Computed values

With r²SCAN+rVV10, we obtain for 1T-CrTe2 (P-3m1, trigonal) (orbitals: Cr Te) a Cr s contribution to the DOS at the Fermi level of the freestanding layer of 0.00 %, a Cr d contribution to the monolayer DOS at the Fermi level of 28 %, a Te s contribution to the DOS at the Fermi level of the freestanding layer of 1 % and a proportion of tellurium p states in the Fermi-level density of states of the isolated monolayer of 67 %.